DFT results

At the r2SCAN level, interstitial O near the a-ZrO₂/a-Al₂O₃ interface (4.3 Å into the amorphous ZrO2 from interface 1, bonded to 1 O + 2 Zr at charge +2, bonded to 3 Zr at charge -2) (remark: one site in one model; the glass itself may hold the carrier; includes a wider rearrangement of the stack; the defect moves or rebonds away from this site; its depth differs with its charge; the same calculation in HSE06 missed its lab check) shows a transition level above valence band of amorphous ZrO2 (+2/0) of 0.25 eV.